Computed values

DFT-HSE06 run on GaAl2P3 (P3m1) finished: calculated Eg^dir = 2.946 eV
DFT-r2SCAN run on Fe6SiGe (P4/mmm), no spin finished: N(E) within ~0.2 eV of EF = 1.592 states/eV per atom
HSE06+D3(BJ) run on C4H4N8O2 (P2_1/c, monoclinic), at 6 GPa finished: lowest ω_opt(Γ) (< 0 if imaginary) = 73.92 cm^-1
DFT-HSE06 run on AuPt2Sc (P4/mmm, tetragonal) finished: N(E) within ~0.2 eV of EF = 0.075 states/eV per atom